Interstitial N in InGaZnO4 in P2/m (Ga and Zn ordered in rows, charge +2, spin 1/2, about Cs symmetry, nucleus: Zn with 3 O at 1.94 to 1.96 Å, 2.99 Å from the atom with the most spin, mean of 2 alike) was studied in DD-PBE0 on HSE06 geometries, where its ⁶⁷Zn quadrupolar coupling constant C<sub>Q</sub> equals 36.4 MHz and its Voronoi spin population of the atom equals 0.004 electrons.
An In–vacancy defect pair (In<sub>Zn</sub>–V<sub>Zn</sub>) in B4 ZnO (charge 0, spin 1/2, about C1 symmetry, nucleus: Zn with 4 O at 1.96 to 1.98 Å, 4.8 Å from the atom with the most spin) was studied in r2SCAN on HSE06 geometries, where its ⁶⁷Zn quadrupolar coupling constant C<sub>Q</sub> equals -1.96 MHz and its Voronoi spin population of the atom equals 0.003 electrons.